Task: estimate the rev-vdW-DF2 result for SiH$_{3}$OC(CF$_{3}$)(CHC(CF$_{3}$)(O))(ads) on Ir(211) (remark: some starts fell apart, so it may be short-lived).
Answer: shortest bond from adsorbate O to surface Ir 2.05 Å, shortest bond from adsorbate C to surface Ir 2.14 Å, longest O-C bond length within the adsorbate 1.36 Å, longest C-C bond length within the adsorbate 1.53 Å, O-Si bond length within the adsorbate 1.69 Å and Si-H bond length within the adsorbate 1.49 Å